Calculated properties

- AlN(10-10), with one NH2 on each top Al and one H on each top N, band of the rock of NH2 bonded to Al (6 modes per cell) at the reacting site before the step N-H* + MoO2Cl2 → N-MoO2Cl* + HCl, 0.9 nm² cell: rev-vdW-DF2 intensity-weighted mean harmonic frequency 730 1/cm
- hydroxylated hexagonal La2O3(0001), with 10.0 OH per nm², band of the bend of OH bonded to three La (the higher in wavenumber of 2 such; one mode per cell) at the reacting site before the step O-H* + SiMe3(NMe2) → O-SiMe3* + HNMe2, 1.2 nm² cell: DFT-PBEsol (remark: such values missed their lab check in r2SCAN+rVV10; one of several forms of this termination) harmonic vibrational frequency 512 1/cm